NaMo₈Sb (P4/nmm, #129) by r2SCAN+rVV10 => formation energy -0.01 eV/atom
Pd₃Se₈ (R-3, #148) by DFT (r2SCAN) => magnetic moment 0.00 μB/atom